Calculated properties

LaScO3 (P-6m2) / GGA-PBEsol / electron effective mass: 0.52 mₑ
c-BN, -2.4% uniaxial strain along [110] / LDA / electron effective mass: 0.38 mₑ
zinc-blende GaSb (F-43m) / HSE06 / calculated bandgap: 0.73 eV; vs observed: band gap 0.73 eV (zinc blende, 300 K, direct)
RhIrAl2 (P4/mmm) / GGA-PBEsol (remark: without LO-TO splitting) / top zone-centre optical mode: 426 cm^-1